Q: What does HSE06 give for tetragonal Tl2MgSnSe4 (I-42m)?
A: The calculated electronic band gap is 1.07 eV.

Task: estimate the r²SCAN result for K3NaAlH6 (P-3m1).
Answer: calculated electronic band gap 0.31 eV

Task: estimate the HSE06 result for monoclinic Cd2B2O5 (Pc).
Answer: calculated electronic band gap 3.96 eV

Task: estimate the r²SCAN result for cubic Ti3VC3N (Pm-3m).
Answer: calculated electronic band gap 0.00 eV

Task: estimate the HSEsol result for tetragonal KMgP (P4/nmm).
Answer: calculated electronic band gap 2.53 eV

Q: What does r²SCAN give for orthorhombic Na6CuPd2O6 (Immm)?
A: The calculated electronic band gap is 0.88 eV.

Task: estimate the HSE06 result for SrCeN2 (R-3m).
Answer: calculated electronic band gap 2.12 eV

Task: estimate the HSE06 result for vacancy-ordered double perovskite Rb2PtCl6.
Answer: calculated electronic band gap 3.26 eV

Q: What does r²SCAN+U give for orthorhombic Mn2MoCl6 (Pnnm)?
A: The calculated electronic band gap is 2.26 eV.

Q: What does PBE give for zircon-type ThSiO4?
A: The calculated electronic band gap is 4.93 eV.

Q: What does r²SCAN give for monoclinic K2SrSnI6 (C2)?
A: The calculated electronic band gap is 3.46 eV.

Q: What does r²SCAN+rVV10 give for monoclinic FeO(OH)·2H2O (P21)?
A: The calculated electronic band gap is 2.20 eV.